Computed values

CrTi2VC4 (C2/m), biaxially strained by +1.6% in the (100) plane by LDA -> density of states within about 0.2 eV of the Fermi energy 0.515 states/eV per atom
AgNiF4 (Cmmm) by LDA -> enthalpy of formation -1.60 eV per atom
Ge2Sb2Te5 (Cm) by PBE -> average of the 6 shortest interatomic distances from the Sb site 3.092 Å
Ga2Al2SbAs3 (Fmm2) by PBEsol -> volume per atom 24.4 Å³ per atom
RuRhCo2 (P3m1), biaxially strained by +1.5% in the (0001) plane by PBE -> density of states within about 0.2 eV of the Fermi energy 1.063 states/eV per atom, average band velocity magnitude at EF 3.564 10⁵ m/s, spin polarization ratio near the Fermi energy -11.86 %, largest local spin magnetic moment μ_spin 1.779 μ_B
LaBiAl2O6 (I-42m), uniaxial strain ε = -0.5% along [001] by PBEsol -> conduction-band effective mass 0.29 m_e
Pb2SnHfO6 (P4/mmm) by PBE -> D_calc 9.450 g/cc, mean nearest-neighbour distance 2.237 Å, lattice parameter a 5.840 Å, unit-cell edge length c 4.161 Å, average of the 6 shortest interatomic distances from the Hf site 2.074 Å
BiYO2Te (I4mm) by LDA -> calculated Eg 0.79 eV